Computed values

Ti₂ZrPb₃O₉ (P4/mmm, #123) was studied in PBEsol, where its directionally averaged hole effective mass (harmonic mean) equals 0.427 m_0.
AlMnLa₂O₆ (P4/mmm, #123) was studied in PW91, where its highest spin magnetic moment among all atomic sites equals 3.139 μB.